Simulation summary

[PBEsol] rhombohedral Sn4AgRh2 (10-11) surface (space group R-3m), 10.9 Å thin film: specific surface energy = 0.97 J m⁻²
[HISS] monoclinic calcium diselenite (CaSe2O5) (space group C2/c), (001) surface, 13.4 Å thin film: electron affinity = 2.25 eV